Simulation summary

Compound & System & Method & Remark & Removal energy (at the easiest site found, with any ligands taken from the surface) [eV] \\
\hline
amorphous Si$_2$N$_2$O with 1.7 NH$_2$/nm², 3.4 OH/nm² and 3.4 NH/nm², after uptake of 3.4 HF/nm² & removal of one surface atom as NH3(g), surface area of 1.18 nm² per cell & r2SCAN+rVV10 & not checked against measurements; a rebuilt layer, which a real surface needn't reach; an upper bound; one patch of a glass that a learned potential made; the starting surface has a lower form & 0.59 \\
clean HfN(100) surface after uptake of 19.6 F atoms/nm² & removal of one surface atom as NF3(g), surface area of 0.81 nm² per cell & rev-vdW-DF2//r2SCAN+rVV10 & not checked against measurements; a rebuilt layer, which a real surface needn't reach; an upper bound; the slab may be too thin & 16.17 \\
initially bare Au(100), after adsorbing 17.8 F per nm² & removal of one surface atom as AuF(g), 1.34 nm² cell & r2SCAN+rVV10 & not checked against measurements; a rebuilt layer, which a real surface needn't reach; an upper bound & 3.08 \\
Si(111) surface with every top-layer Si capped by one OH, after 7.8 OH per nm² are exchanged for Cl & removal of one surface atom as SiCl4(g), surface area of 1.15 nm² per cell & RPBE//r2SCAN+rVV10 & not checked against measurements; an upper bound; its electronic state is in doubt & 4.55 \\
Ge(100) 2×1 with each dimer OH-capped on one atom and H-capped on the other, the OH-capped atoms all on the same side of the row, and 1.6 Cl per nm² substituted for OH & removal of one surface atom as GeCl(g), surface area of 1.28 nm² per cell & HSE06//r2SCAN+rVV10 & not checked against measurements; an upper bound & 4.56 \\
clean GaAs(110) surface after uptake of 26.6 O atoms/nm² & removal of one surface atom as AsO(g), surface area of 1.35 nm² per cell & HSE06//r2SCAN+rVV10 & not checked against measurements; a rebuilt layer, which a real surface needn't reach; an upper bound & 4.40 \\
initially bare monoclinic HfO2(-111), after adsorbing 10.7 HCl per nm² & removal of one surface atom as HfCl4(g), 1.31 nm² cell & r2SCAN+rVV10 & not checked against measurements; a rebuilt layer, which a real surface needn't reach; an upper bound & 1.56 \\
Cl/O/W(110) (7.1 Cl nm⁻² adsorbed after ½ ML O in threefold hollows with 2×1 order) & removal of one surface atom as W(g), surface area of 1.13 nm² per cell & rev-vdW-DF2//r2SCAN+rVV10 & not checked against measurements; a rebuilt layer, which a real surface needn't reach; an upper bound & 9.58 \\
initially bare NbN(100), after adsorbing 10.3 H per nm² & removal of one surface atom as NH3(g), 0.78 nm² cell & RPBE//r2SCAN+rVV10 & not checked against measurements; a rebuilt layer, which a real surface needn't reach; an upper bound & 1.13 \\
rearranged form of fluorinated α-Al2O3(1-102), with terminal F and bridging F, after adsorbing 4.9 HF per nm² & removal of one surface atom as AlF3(g), 1.22 nm² cell & RPBE//r2SCAN+rVV10 & not checked against measurements; a rebuilt layer, which a real surface needn't reach; an upper bound & 1.70 \\
S-covered CoSi$_2$(111), Si-Co-Si trilayer terminated (16.4 S per nm², starting from the bare surface) & removal of one surface atom as SiS(g), surface area of 1.10 nm² per cell & RPBE//r2SCAN+rVV10 & not checked against measurements; a rebuilt layer, which a real surface needn't reach; an upper bound; may include the layer's own relaxation & 2.52 \\
clean InP(110) surface after uptake of 16.3 Br atoms/nm² & removal of one surface atom as PBr3(g), surface area of 1.47 nm² per cell & rev-vdW-DF2//r2SCAN+rVV10 & not checked against measurements; a lower structure may exist; a rebuilt layer, which a real surface needn't reach; an upper bound & 0.29 \\
initially bare Al(100), after adsorbing 3.1 I per nm² & removal of one surface atom as AlI3(g), 1.27 nm² cell & rev-vdW-DF2//r2SCAN+rVV10 & not checked against measurements; a rebuilt layer, which a real surface needn't reach; an upper bound & 1.89 \\
4H polytype SiC(11$\bar{2}$0), adsorbed F coverage 29.8 nm⁻² on the initially clean surface & removal of one surface atom as CF4(g), surface area of 1.07 nm² per cell & rev-vdW-DF2//r2SCAN+rVV10 & not checked against measurements; a rebuilt layer, which a real surface needn't reach; an upper bound; not fully relaxed & 8.01 \\
asymmetric-dimer Si$_{0.5}$Ge$_{0.5}$(100)-p(2×2) dosed from the pristine state to 8.2 adsorbed H per nm² & removal of one surface atom as SiH4(g), surface area of 1.23 nm² per cell & RPBE//r2SCAN+rVV10 & not checked against measurements; a rebuilt layer, which a real surface needn't reach; an upper bound; one random arrangement of the alloy & 2.76 \\
initially bare ZrN(100) in which 9.5 N per nm² have been substituted by O & removal of one surface atom as Zr(g), surface area of 0.84 nm² per cell & r2SCAN+rVV10 & not checked against measurements; an upper bound & 6.72 \\